With r²SCAN+D3(BJ), we obtain for Ga₃AlN₂As₂ (P3m1) (at 4 GPa) a computed band-gap energy of 0.00 eV.
With r²SCAN+rVV10, we obtain for NiAlLa₂O₆ (C2/m) a computed band-gap energy of 0.39 eV.
With hybrid DFT (HSE06), we obtain for SrCd2O3 (P-3m1) a computed band-gap energy of 2.01 eV.
With hybrid DFT (HSE06), we obtain for Ni2TiAl (Fm-3m) a computed band-gap energy of 0.00 eV. In experiments on Ni2TiAl (Fm-3m), the band gap is 0 eV (Heusler, a metal, no gap).
Calculations on NiZn₃Sr₂Si₄N₂ (C222) with DFT (r2SCAN) yield a computed band-gap energy of 0.00 eV.
Calculations on GaRuSc (P-62m) with HISS yield a computed band-gap energy of 0.00 eV.
Calculations on Au3Zn (P-6m2) with HSE12s yield a computed band-gap energy of 0.00 eV.
Calculations on Al₂In₂CaBaTe₈ (P422) (-3% biaxial strain in the (001) plane, other dimensions held) with DFT-PBEsol yield a computed band-gap energy of 0.45 eV.
With HISS, we obtain for Gd3ScO (Pm-3m) (remark: not the ground state) a computed band-gap energy of 0.00 eV.
Calculations on HfAg₃NaS₄ (P-43m) (+2.25% shear strain between [001] and [110]) with AM05 yield a computed band-gap energy of 1.33 eV.
Calculations on Sn₂CuAu₂Ni (Immm) (+1.5% uniaxial strain along [001]) with DFT (r2SCAN) yield a computed band-gap energy of 0.00 eV.
With DFT-PBEsol, we obtain for CaCo2O6 (P-31m) (on the lattice of CaIr2O6) a computed band-gap energy of 0.00 eV.
Calculations on WRuIrCu (Pmmm) with DFT (r2SCAN) yield a computed band-gap energy of 0.00 eV.
With hybrid DFT (HSE06), we obtain for hcp Ga a computed band-gap energy of 0.00 eV. As measured, Ga (phase not stated) has a band gap of 0 eV (a metal, no gap).
Calculations on Y₂TeH₄ (R-3m) with r²SCAN+D3(BJ) yield a computed band-gap energy of 1.47 eV.
With HISS, we obtain for ZnMgSSe (R3m) (at 0.5 GPa) a computed band-gap energy of 3.21 eV.